| compound | space group | case | method | result |
|---|---|---|---|---|
| CsGeBiBr<sub>6</sub> | P312 | - | EV93 | theoretical widest gap near the Fermi level 3.016 eV; theoretical gap between filled and empty levels 3.016 eV |
| KPO<sub>2</sub>F<sub>2</sub> (potassium difluorophosphate) | Pnma | - | HSE06 | theoretical widest gap near the Fermi level 7.197 eV; theoretical gap between filled and empty levels 7.197 eV |
| Cs<sub>2</sub>MgSnTe<sub>4</sub> | I-42m | substitutional Ba on the Cs site (Ba<sub>Cs</sub>), substitution level 1/8 | HSE06 | theoretical widest gap near the Fermi level 1.587 eV; theoretical gap between filled and empty levels 0.000 eV |
| Ba<sub>2</sub>LaFeO<sub>6</sub> | Fm-3m | - | HSE06 | theoretical widest gap near the Fermi level 1.985 eV; theoretical gap between filled and empty levels 1.985 eV; largest spin moment on one atom 2.915 μB |